{"compound": "ordered Nb2In0.5Al0.5C", "space_group": "P-6m2, no. 187", "system": "in the V4InAlC2 lattice", "method": "PBEsol", "density of electronic states g(E) within roughly 0.2 eV on either side of the Fermi level [states/eV per atom]": 0.353}
{"compound": "UAl2", "space_group": "Fd-3m, no. 227", "system": "+2.4% [001] uniaxial strain", "method": "HSE06", "density of electronic states g(E) within roughly 0.2 eV on either side of the Fermi level [states/eV per atom]": 0.330, "spin polarization near the Fermi level [%]": -24.49, "largest single-site spin moment (m_max) [μ_B]": 2.579}
{"compound": "TaMo2", "space_group": "Fd-3m, no. 227", "system": "in the TaV2 lattice", "method": "SCAN", "density of electronic states g(E) within roughly 0.2 eV on either side of the Fermi level [states/eV per atom]": 1.018}
{"compound": "BaAu2Al2", "space_group": "P4/nmm, no. 129", "system": "at a pressure of 0.5 GPa", "method": "MS2", "density of electronic states g(E) within roughly 0.2 eV on either side of the Fermi level [states/eV per atom]": 0.592}
{"compound": "Sc4CoCu2Ga", "space_group": "R-3m, no. 166", "system": "+2.4% biaxial (10-10) strain at constant perpendicular cell length", "method": "PBEsol", "density of electronic states g(E) within roughly 0.2 eV on either side of the Fermi level [states/eV per atom]": 0.641, "total energy per atom referenced to zero strain [meV atom⁻¹]": 13.18, "average in-plane stress (tensile positive) [GPa]": 5.048}
{"compound": "Nb6WFe", "space_group": "Amm2, no. 38", "system": "in the V6WFe lattice", "method": "HSE06", "density of electronic states g(E) within roughly 0.2 eV on either side of the Fermi level [states/eV per atom]": 0.464}
{"compound": "LaScPtCoZn4", "space_group": "Amm2, no. 38", "method": "r2SCAN", "density of electronic states g(E) within roughly 0.2 eV on either side of the Fermi level [states/eV per atom]": 0.548}
{"compound": "Ni5AgSn2", "space_group": "R3m, no. 160", "system": "at a pressure of 2 GPa", "method": "r2SCAN", "density of electronic states g(E) within roughly 0.2 eV on either side of the Fermi level [states/eV per atom]": 0.634}